First-principles data

1. rhombohedral Rb2K2BeAsP (R3m, no. 160), ε = -3% along [11-20], all other strain components zero: PET-OMat-S (machine-learned potential) E(ε) − E(0) 2.916 meV/atom, uniaxial normal stress (compression negative) -0.873 GPa
2. rhombohedral Ca2LaTaO6 (R-3, no. 148), under an applied pressure of 5 GPa: GGA-PBEsol lowest zone-center optical phonon frequency (negative if imaginary) 108.4 cm⁻¹, average ε∞ 4.468, isotropically averaged refractive index n(λ → ∞) 2.114, linear birefringence (e-ray index minus o-ray index) -0.018
3. TaTiSi4 (C2/m), on the lattice of ZrTiSi4: HISS DOS within ~0.2 eV of EF 0.296 states/eV per atom
4. orthorhombic Ba2In2O5 (Ima2, no. 46), +1% (001) biaxial strain: r²SCAN E(ε) − E(0) 1.971 meV/atom, ⟨σ∥⟩ (tension positive) 1.831 GPa
5. rhombohedral Al4TeSeS2 (R3m, no. 160), under an applied pressure of 2 GPa: rVV10 volume 24 Å³ per atom
6. BiSO (I4/mmm): GGA-PBEsol bulk modulus 80 GPa
7. tetragonal WAl (P4/nmm, no. 129): LAK DOS within ~0.2 eV of EF 0.386 states/eV per atom, ⟨vF⟩ 5.004 10⁵ m/s
8. C15 Laves phase TaV2: HSE DOS within ~0.4 eV of EF 1.151 states/eV per atom